crystal & symmetry & method & remark & ΔH$_{mix}$ relative to HfGe$_{2}$SiO$_{8}$ (Pm) and HfTi$_{2}$SiO$_{8}$ (Pm) [meV/atom] \\
\hline
HfTiGeSiO8 & Pm & PBE0 & doubtful: it includes the strain energy of another functional's geometry & -1.921 \\